[r²SCAN] tetragonal LaOF in P4/nmm: specific heat at constant volume at 298 K = 0.374 kJ/(kg K)
[r²SCAN+rVV10] Pb2HgCrO6 in P-1: specific heat at constant volume at 298 K = 0.260 kJ/(kg K)
[r²SCAN+U] BaMoF6 in P-1, #2: specific heat at constant volume at 298 K = 0.489 kJ/(kg K)
[r²SCAN] BeGaAlSe4 in I-4, #82: specific heat at constant volume at 298 K = 0.367 kJ/(kg K)
[r²SCAN+U] RbFe3(SeO4)2(OH)6 in R-3m, #166: specific heat at constant volume at 298 K = 0.650 kJ/(kg K)
[r²SCAN] CuBe2GaS4 in I-42m, #121: specific heat at constant volume at 298 K = 0.585 kJ/(kg K)
[r²SCAN] langasite-type CNGS: specific heat at constant volume at 298 K = 0.586 kJ/(kg K)
[r²SCAN] MgScInS4 in Imma, #74: specific heat at constant volume at 298 K = 0.504 kJ/(kg K)
[r²SCAN+rVV10] SnClF (tin(II) chloride fluoride) in Pnma, #62: specific heat at constant volume at 298 K = 0.405 kJ/(kg K)
[r²SCAN+U] CrVMo2O6 in R3, #146: specific heat at constant volume at 298 K = 0.478 kJ/(kg K)
[r²SCAN+U] MnVP2O7 in C2: specific heat at constant volume at 298 K = 0.646 kJ/(kg K)
[r²SCAN+U] AgMnV2O7 in C2, #5: specific heat at constant volume at 298 K = 0.548 kJ/(kg K)
[r²SCAN+rVV10] Ag2MgSnTe4 in I-42m: specific heat at constant volume at 298 K = 0.222 kJ/(kg K)
[r²SCAN+rVV10] Te2SO7 in Pmn2_1, #31: specific heat at constant volume at 298 K = 0.437 kJ/(kg K)
[r²SCAN+U] MnSeO4 (manganese selenate) in Cmcm, #63: specific heat at constant volume at 298 K = 0.561 kJ/(kg K)
[r²SCAN+U+rVV10] NiBr2 (nickel bromide) in R-3m, #166: specific heat at constant volume at 298 K = 0.328 kJ/(kg K)